Simulation summary

GeSb2Te4, nanosheet, -2% uniaxial strain along the shortest lattice vector | DFT-LDA (remark: doubtful) | valence band maximum below the vacuum level 5.13 eV
CdSn5O6, nanosheet, in-plane εxx = εyy = -1.6% | r2SCAN meta-GGA (remark: doubtful) | valence band maximum below the vacuum level 4.99 eV
HfSSe, nanosheet, cell parameters taken from TaSSe | DFT-LDA | valence band maximum below the vacuum level 5.95 eV
WMo2S6, sheet, +1.5% biaxial strain in its plane | DFT (PBEsol) | valence band maximum below the vacuum level 5.87 eV
ordered SnSe0.75Te0.25, nanosheet | DFT-LDA | valence band maximum below the vacuum level 4.63 eV
SnGeS2Se2, nanosheet | DFT-LDA | valence band maximum below the vacuum level 6.22 eV
WMoS3Se, sheet, +1% uniaxial strain in its plane, at right angles to a shortest lattice vector | HSE06 hybrid DFT (remark: doubtful) | valence band maximum below the vacuum level 6.29 eV
SnZnSe2, nanosheet | PBEsol+D3(BJ) (remark: doubtful) | valence band maximum below the vacuum level 5.23 eV
CdBr2, nanosheet | DFT (PBEsol) | valence band maximum below the vacuum level 7.17 eV
WSeTe, nanosheet | HSE06@PBE (remark: doubtful) | valence band maximum below the vacuum level 4.75 eV
InSiTe3, nanosheet, in-plane εxx = εyy = -3% | DFT-LDA | valence band maximum below the vacuum level 5.01 eV
Ge2Bi2Se5, nanosheet, in-plane εxx = εyy = +1% | sX-LDA | valence band maximum below the vacuum level 6.12 eV
ordered Sn0.5Ge0.5S2, nanosheet, cell parameters taken from SnGeSe4 | r2SCAN meta-GGA | valence band maximum below the vacuum level 7.14 eV
Sb4SSeTe4, nanosheet, -2% uniaxial strain along the shortest lattice vector | r2SCAN meta-GGA (remark: doubtful) | valence band maximum below the vacuum level 4.97 eV
ordered Hf0.75Ti0.25S2, nanosheet, in-plane εxx = εyy = +3% | TM | valence band maximum below the vacuum level 6.55 eV
InSbSiTe4, sheet, on the lattice of InSbGeTe4 | DFT (PBEsol) (remark: doubtful) | valence band maximum below the vacuum level 4.55 eV